{"compound": "amorphous In-Ga-Zn oxide (In:Ga:Zn = 3:1:2)", "system": "O atom (bonded to 3 In at 2.04 to 2.16 Å), defect-free, quenched sample 4", "method": "r2SCAN", "remark": "such values missed their lab check; a learned potential made the glass", "¹⁷O quadrupolar coupling constant C_Q [MHz]": 5.02, "EFG asymmetry parameter η": 0.36}
{"compound": "a-InGaZnO4 cooled at a rate of 270 × 10¹² K/s", "system": "O atom (bonded to 1 In and 3 Zn at 1.89 to 2.11 Å), quenched sample no. 7, free of defects", "method": "LAK on r²SCAN geometries", "remark": "such values missed their lab check; a learned potential made the glass", "¹⁷O quadrupolar coupling constant C_Q [MHz]": -1.94}
{"compound": "amorphous 10:1:1 indium-gallium-zinc oxide", "system": "O atom (bonded to 4 In; 3.26 Å from the defect) at an O vacancy (charge +2; the missing O was bonded to 2 In, 1 Ga and 1 Zn; nearest metals Zn at 1.9 Å, In at 2.3 Å, In at 2.5 Å, Ga at 2.5 Å and Ga at 3.6 Å)", "method": "HSE06 on r²SCAN geometries", "remark": "such values missed their lab check; a learned potential made the glass", "¹⁷O quadrupolar coupling constant C_Q [MHz]": -3.36}
{"compound": "non-crystalline In-Zn oxide of metal composition In:Zn = 1:1", "system": "O atom (bonded to 3 In and 1 Zn; 3.29 Å from the defect) at interstitial H (charge -1; as a hydroxyl; nearest metals Zn at 2.5 Å, Zn at 2.6 Å, Zn at 2.7 Å, In at 2.8 Å and Zn at 3.0 Å)", "method": "HSE06 on r²SCAN geometries", "remark": "such values missed their lab check; a learned potential made the glass; it may ionize in a larger cell; metals trap two of the electrons, and in HSE06 such forms are almost never as stable as charge +1; includes a lasting rearrangement of the glass", "¹⁷O quadrupolar coupling constant C_Q [MHz]": -1.19}
{"compound": "amorphous 5:1:6 indium-gallium-zinc oxide", "system": "O atom (bonded to 2 In and 2 Zn; 3.15 Å from the defect) at interstitial H (charge -1; as a hydroxyl; nearest metals Zn at 2.1 Å, In at 2.4 Å, Zn at 2.5 Å, Zn at 2.6 Å and Zn at 2.9 Å)", "method": "r2SCAN", "remark": "such values missed their lab check; a learned potential made the glass; the structure isn't a minimum in HSE06; it may ionize in a larger cell; metals trap two of the electrons, and in HSE06 such forms are almost never as stable as charge +1; includes a lasting rearrangement of the glass", "¹⁷O quadrupolar coupling constant C_Q [MHz]": -2.59, "EFG asymmetry parameter η": 0.54}
{"compound": "amorphous 3:1:1 indium-gallium-zinc oxide", "system": "O atom (bonded to 3 In and 1 Zn; to 4 In and 1 Zn without the defect; 2.92 Å from the defect) at an O vacancy (charge +2; the missing O was bonded to 2 In and 2 Zn; nearest metals Zn at 2.2 Å, Zn at 2.7 Å, In at 2.9 Å, Ga at 3.1 Å and Ga at 3.1 Å)", "method": "HSE06 on r²SCAN geometries", "remark": "such values missed their lab check; a learned potential made the glass", "¹⁷O quadrupolar coupling constant C_Q [MHz]": 2.53}
{"compound": "amorphous In-Zn oxide (In:Zn = 2:1)", "system": "O atom (bonded to 4 In; 2.82 Å from the defect) at interstitial H (charge -1; as a hydroxyl; nearest metals Zn at 2.5 Å, Zn at 2.6 Å, In at 2.6 Å, In at 2.6 Å and In at 2.8 Å)", "method": "LAK on r²SCAN geometries", "remark": "such values missed their lab check; a learned potential made the glass; it may ionize in a larger cell; metals trap two of the electrons, and in HSE06 such forms are almost never as stable as charge +1; includes a lasting rearrangement of the glass", "¹⁷O quadrupolar coupling constant C_Q [MHz]": 1.72}
{"compound": "non-crystalline In-Zn oxide of metal composition In:Zn = 1:3", "system": "O atom (bonded to 1 In and 3 Zn; 3.35 Å from the defect) at interstitial H (charge -1; as a hydroxyl; nearest metals Zn at 2.3 Å, Zn at 2.3 Å, Zn at 2.4 Å, Zn at 2.5 Å and Zn at 2.7 Å)", "method": "HSE06 on r²SCAN geometries", "remark": "such values missed their lab check; a learned potential made the glass; it may ionize in a larger cell; metals trap two of the electrons, and in HSE06 such forms are almost never as stable as charge +1; includes a lasting rearrangement of the glass", "¹⁷O quadrupolar coupling constant C_Q [MHz]": 2.11}
{"compound": "amorphous In-Ga-Zn oxide (In:Ga:Zn = 2:1:2)", "system": "O atom (bonded to 3 In and 1 Ga; 2.87 Å from the defect) at an O vacancy holding two H (charge +2; as one H on metal and a hydroxyl; the missing O was bonded to 2 In, 1 Ga and 1 Zn; nearest metals Zn at 1.9 Å, In at 2.2 Å, Ga at 2.4 Å, In at 2.6 Å and Zn at 3.2 Å)", "method": "HSE06 on r²SCAN geometries", "remark": "such values missed their lab check; a learned potential made the glass", "¹⁷O quadrupolar coupling constant C_Q [MHz]": -1.42}
{"compound": "amorphous 1:3:2 indium-gallium-zinc oxide", "system": "O atom (bonded to 1 In, 1 Ga and 1 Zn; 3.00 Å from the defect) at an O vacancy holding one H (charge +1; as H on metal; the missing O was bonded to 2 In and 1 Ga; nearest metals Ga at 1.8 Å, In at 2.1 Å, In at 2.2 Å, Ga at 3.1 Å and Ga at 3.2 Å)", "method": "LAK on r²SCAN geometries", "remark": "such values missed their lab check; a learned potential made the glass", "¹⁷O quadrupolar coupling constant C_Q [MHz]": 4.17}
{"compound": "amorphous 4:2:3 indium-gallium-zinc oxide", "system": "O atom (bonded to 3 In and 1 Zn at 2.10 to 2.25 Å), quenched sample no. 3, free of defects", "method": "HSE06 on r²SCAN geometries", "remark": "such values missed their lab check; a learned potential made the glass", "¹⁷O quadrupolar coupling constant C_Q [MHz]": 2.94}
{"compound": "non-crystalline In-Ga oxide of metal composition In:Ga = 3:1", "system": "O atom (bonded to 1 In and 2 Ga; to 2 In and 2 Ga without the defect; 2.77 Å from the defect) at an O vacancy holding two H (charge +2; as one H on metal and a hydroxyl; the missing O was bonded to 1 In and 2 Ga; nearest metals In at 1.8 Å, Ga at 1.8 Å, Ga at 2.7 Å, Ga at 2.9 Å and Ga at 3.5 Å)", "method": "r2SCAN", "remark": "such values missed their lab check; a learned potential made the glass; the sign means little, as η is near 1", "¹⁷O quadrupolar coupling constant C_Q [MHz]": 5.06, "EFG asymmetry parameter η": 0.97}
{"compound": "amorphous 1:2:1 indium-gallium-zinc oxide", "system": "O atom (bonded to 1 In and 2 Ga; 2.50 Å from the defect) at interstitial H (charge -1; as H on metal; nearest metals Ga at 1.5 Å, Ga at 2.7 Å, In at 2.8 Å, Ga at 3.0 Å and Ga at 3.0 Å)", "method": "LAK on r²SCAN geometries", "remark": "such values missed their lab check; a learned potential made the glass; usually not the lowest form at this charge; includes a lasting rearrangement of the glass", "¹⁷O quadrupolar coupling constant C_Q [MHz]": 5.25}
{"compound": "amorphous In-Ga oxide (In:Ga = 1:5)", "system": "O atom (neighbours Ga at 1.86 Å (which has 4 O), Ga at 1.87 Å (5 O), Ga at 1.90 Å (4 O); 2.49 Å from the defect) at an O vacancy holding one H (charge +1; as H on metal; the missing O was bonded to 3 Ga; nearest metals Ga at 1.8 Å, Ga at 2.2 Å, Ga at 2.3 Å, Ga at 2.8 Å and Ga at 3.4 Å)", "method": "HSE06 on r²SCAN geometries", "remark": "such values missed their lab check; a learned potential made the glass", "¹⁷O quadrupolar coupling constant C_Q [MHz]": 5.63, "EFG asymmetry parameter η": 0.46}
{"compound": "amorphous 1:1:2 indium-gallium-zinc oxide", "system": "O atom (bonded to 1 In, 1 Ga and 1 Zn; 2.86 Å from the defect) at an O vacancy holding one H (charge +1; as H on metal; the missing O was bonded to 2 Ga and 1 Zn; nearest metals Ga at 1.7 Å, Ga at 1.9 Å, Zn at 2.0 Å, In at 3.2 Å and Zn at 3.4 Å)", "method": "r2SCAN", "remark": "such values missed their lab check; a learned potential made the glass", "¹⁷O quadrupolar coupling constant C_Q [MHz]": 5.45, "EFG asymmetry parameter η": 0.18}
{"compound": "amorphous In-Zn oxide (In:Zn = 5:1)", "system": "O atom (bonded to 4 In at 2.17 to 2.31 Å) (the lower in coupling of 2 such), defect-free, quenched sample 2", "method": "r²SCAN with semicore states", "remark": "such values missed their lab check; a learned potential made the glass", "¹⁷O quadrupolar coupling constant C_Q [MHz]": -2.47}
{"compound": "amorphous 2:1:1 indium-gallium-zinc oxide", "system": "O atom (bonded to 3 In; 3.28 Å from the defect) at an O vacancy (charge 0; the missing O was bonded to 3 In; nearest metals In at 1.7 Å, In at 1.9 Å, In at 2.3 Å, In at 3.1 Å and Ga at 3.3 Å)", "method": "r2SCAN", "remark": "such values missed their lab check; a learned potential made the glass", "¹⁷O quadrupolar coupling constant C_Q [MHz]": 3.57, "EFG asymmetry parameter η": 0.39}
{"compound": "amorphous 5:1:3 indium-gallium-zinc oxide", "system": "O atom (bonded to 2 In and 2 Zn; 3.03 Å from the defect) at an O vacancy holding one H (charge +1; as H on metal; the missing O was bonded to 3 In and 1 Zn; nearest metals Zn at 1.8 Å, In at 2.2 Å, In at 2.3 Å, In at 2.5 Å and In at 3.6 Å)", "method": "LAK on r²SCAN geometries", "remark": "such values missed their lab check; a learned potential made the glass; the sign means little, as η is near 1", "¹⁷O quadrupolar coupling constant C_Q [MHz]": -2.16}
{"compound": "a-Ga2O3", "system": "O atom (bonded to 4 Ga; 3.92 Å from the defect) at an O vacancy holding one H (charge +1; as H on metal; the missing O was bonded to 4 Ga; nearest metals Ga at 1.8 Å, Ga at 2.1 Å, Ga at 2.2 Å, Ga at 2.3 Å and Ga at 3.4 Å)", "method": "LAK on r²SCAN geometries", "remark": "such values missed their lab check; a learned potential made the glass; the sign means little, as η is near 1", "¹⁷O quadrupolar coupling constant C_Q [MHz]": 1.97}
{"compound": "amorphous In-Ga-Zn oxide (In:Ga:Zn = 1:4:1)", "system": "O atom (bonded to 2 Ga and 1 Zn at 1.81 to 1.92 Å), defect-free, quenched sample 2", "method": "LAK on r²SCAN geometries", "remark": "such values missed their lab check; a learned potential made the glass", "¹⁷O quadrupolar coupling constant C_Q [MHz]": 4.51}